Computed values

## GeSi (No. 51), (100) plane strained biaxially by +2.4%
GFN1-xTB (tight binding) results
strain energy: 12.04 meV per atom
half-trace of the in-plane stress tensor (compression negative): 3.351 GPa

## PbHgTe2 (P3m1)
PET-MAD-S 1.6+D3(BJ) (machine-learned potential) results
E$_{form}$: -0.2 eV per atom

## Cl$_3$HgK (No. 221)
SevenNet-l3i5 (machine-learned potential) results
VRH shear modulus G: 9.28 GPa
Young's modulus (Voigt–Reuss–Hill average): 25.01 GPa
elastic stiffness coefficient c$_{11}$: 44.79 GPa
elastic stiffness coefficient c$_{12}$: 18.80 GPa
elastic stiffness coefficient c$_{44}$: 7.38 GPa
polycrystalline Poisson's ratio ν (Hill average): 0.348

## HfO$_5$W (No. 6), (100) plane strained biaxially by +0.75%
PBE results
a: 3.905 Å
b lattice parameter: 3.854 Å
c-axis lattice parameter: 6.709 Å
ρ$_{calc}$: 7.393 g cm⁻³
mean nearest-neighbor separation: 1.910 Å
distance from oxygen to the closest atom in its first coordination shell: 1.802 Å